Task: estimate the HSEsol result for the orthorhombic WInO4 (010) surface (space group Cmmm, no. 65) (film thickness 14.1 Å).
Answer: density of states within about 0.2 eV of the Fermi level 0.258 states/eV per atom

Task: estimate the PBEsol result for a neutral V vacancy in a sheet of VPO5 (28-atom cell, from the pure elements).
Answer: defect formation energy 12.33 eV

Q: What does r²SCAN+rVV10 give for monoclinic HfTiNb2Co2Si4 (space group Cm, no. 8)?
A: The energy of formation is -0.76 eV/atom.

Task: estimate the PBEsol+DMFT result for a Fe-for-Zn substitution (FeZn) (4-fold site) in ordered inverse spinel Zn2TiO4 (1/8 substitution).
Answer: largest lasting moment of a d shell in the paramagnet 3.841 μB and largest instantaneous moment of a d shell 3.866 μB